Simulation summary

bare Ru(0001), surface Ru atom (bonded to 9 Ru, and to Ti of the adsorbate; level with the adsorbate-free surface's top heavy atom; one of 2 alike) beside the adsorbed product of the step TiCl3* → TiCl2* + Cl* (earlier: TiCl4 dissociates at its bond to Cl), coverage 0.99 per nm² by r2SCAN ΔSCF on r2SCAN+rVV10 geometries (remark: its lab check passed, but had no case like this; the product may have lower forms) -> ruthenium 3d5/2 electron binding energy below the Fermi level after calibration against a single experimental peak 279.61 eV, Ru 3d5/2 chemical shift referenced to the substrate's own Ru 3d5/2 line -0.39 eV, initial-state contribution to the Ru 3d5/2 core-level shift relative to the substrate peak -0.47 eV, final-state (screening) contribution to the Ru 3d5/2 binding energy shift from the substrate line 0.08 eV